Simulation summary

[r²SCAN molecular dynamics] 1L-WSe2, recoil ejection of Se from the surface, single trajectory, 7.022 eV given to the Se on top of the slab (3 Se-W bonds to the surface), directed 50° off the outward normal along a random unobstructed azimuth, 1.51 nm² lateral cell, 0 K: instantaneous restoring force experienced by Se at time 271.16 fs = 0.14 eV/Å